| crystal | case | method | remark | result |
|---|---|---|---|---|
| a-SiO2 with a free-OH surface coverage of 1.4 groups/nm² | etch step (*O)2SiF2 + HF(g) → (*O)SiF3 + *OH (HF breaking the Si-O back bond; once the site has reacted with 1 HF), Si center, neighbors before reaction F (1.58 Å), F (1.58 Å), O (1.59 Å) and O (1.61 Å), scission of the 1.59 Å bond, 1.45 nm² cell | r2SCAN+rVV10 | one patch of a glass that a learned potential made; one site of one small amorphous model; other bonds change too; the product has a lower form; the surface is metastable, as it has a lower form; charges from the smooth valence density | overall Bader (AIM) charge on the atoms of gas-phase origin with the products adsorbed on the surface -0.17 e |
| bare β-Si3N4(0001) | reaction BCl3 → BCl2* + Cl* (dissociative adsorption), simulation box cross-sectional area: 1.50 nm2 | r2SCAN+rVV10 | charges from the smooth valence density | Bader charge summed over the atoms from the gas phase, adsorbed products 0.02 e |
| clean InP(110) | reaction Te(C2H5)2(g) → TeC2H5* + C2H5* (dissociative adsorption; TeC2H5 goes to the In atom and C2H5 to the P atom) at two bonded surface atoms (bare In and bare P), 1.47 nm² cell | r2SCAN+rVV10 | charges from the smooth valence density | total Bader charge of the atoms that came from the gas, at the transition state 0.09 e; Bader charge summed over the atoms from the gas phase, adsorbed products -0.68 e |
| bare GaP (110) surface | reaction As(CH3)3(g) → As(CH3)2* + CH3* (dissociative adsorption; As(CH3)2 goes to the P atom and CH3 to the Ga atom) at two bonded surface atoms (bare Ga and bare P), simulation box cross-sectional area: 1.25 nm2 | r2SCAN+rVV10 | charges from the smooth valence density | total Bader charge of the atoms that came from the gas, at the transition state 0.05 e; Bader charge summed over the atoms from the gas phase, adsorbed products -0.18 e |
| fluorinated monoclinic ZrO2(001), with 7.5 bridging F per nm² | etch step HF(g) → F (on 1 Zr) + H (on 1 O) (HF splitting its H-F bond, starting over Zr and O), simulation box with 1.07 nm² in-plane area | r2SCAN+rVV10 | charges from the smooth valence density | overall Bader (AIM) charge on the atoms of gas-phase origin with the products adsorbed on the surface -0.03 e |